Ta replacing Hf near the interface of an amorphous HfO₂ layer on amorphous SiO₂, interface 2, depth 0.1 Å into a-HfO₂, 7 oxygen neighbors
functional: HISS
remark: one site in one model; a metastable level in HSE06; the glass itself may hold the carrier; includes a wider rearrangement of the stack; not converged with the cell's size; the same calculation in HSE06 missed its lab check
-1/-2 CTL referenced to the VBM of amorphous HfO₂: 5.37 eV